{"formula": "transition state of the gas-phase protolysis MoCp2Cl2 + HCl → MoCpCl3 + CpH", "case": "along the triplet reaction coordinate", "xc": "ωB97X-D3(BJ)", "modulus of the imaginary frequency ω‡ [cm⁻¹]": 170, "Hirshfeld charge of the first reactant fragment [e]": -0.06, "excess of spin-up over spin-down electrons on the first reactant's atoms": 1.95}